According to DFT-LDA, Ag3Co (space group I4/mmm) (remark: not the ground state; doubtful: it includes the strain energy of another functional's geometry) has a formation energy per atom of 0.42 eV per atom.
At the r2SCAN meta-GGA level, In2Ga3P3Sb2 (space group R3m, #160) shows a formation energy per atom of -0.26 eV per atom.
At the HSE06 hybrid DFT level, LiNbO3-type ZnGeO3 (space group R3c, #161) shows a formation energy per atom of -1.61 eV per atom.
According to PET-OMat-S (machine-learned potential), Ti2Co2Cu (space group Immm) has a formation energy per atom of -0.23 eV per atom.